DFT results

Q: What does r2SCAN+rVV10 shifted to the HSE06 gap give for the thallium iodide TlI3 in R-3m?
A: The refractive index perpendicular to the c axis at 589 nm is 2.41 and the refractive index at 589 nm for light polarized along c is 4.45.

Q: What does DFT-r2SCAN give for the cesium radium zinc fluoride Cs2RaZn3F12 in R-3m?
A: The net magnetization is 0.1 μ_B/atom.